{"compound": "a-Ti0.54Ni0.46", "method": "r²SCAN", "remark": "a learned potential made the glass; some cells are partly ordered; this method failed its lab check", "thermal conductivity at 300 K [W m-1 K-1]": 4.37, "300 K electronic heat conductivity λe [W m-1 K-1]": 3.53, "lattice thermal conductivity κL at 300 K [W m-1 K-1]": 0.84}
{"compound": "a-W0.79Ta0.21", "method": "r²SCAN", "remark": "a learned potential made the glass; some cells are partly ordered; this method failed its lab check", "thermal conductivity at 300 K [W m-1 K-1]": 5.84, "300 K electronic heat conductivity λe [W m-1 K-1]": 5.22, "lattice thermal conductivity κL at 300 K [W m-1 K-1]": 0.62}
{"compound": "a-Ta0.56Au0.35Ti0.09", "method": "r²SCAN", "remark": "a learned potential made the glass; some cells are partly ordered; this method failed its lab check", "thermal conductivity at 300 K [W m-1 K-1]": 4.68, "300 K electronic heat conductivity λe [W m-1 K-1]": 4.25, "lattice thermal conductivity κL at 300 K [W m-1 K-1]": 0.43}
{"compound": "a-Zr0.54Cu0.46", "method": "r²SCAN", "remark": "a learned potential made the glass; this method failed its lab check", "thermal conductivity at 300 K [W m-1 K-1]": 5.03, "300 K electronic heat conductivity λe [W m-1 K-1]": 4.39, "lattice thermal conductivity κL at 300 K [W m-1 K-1]": 0.64}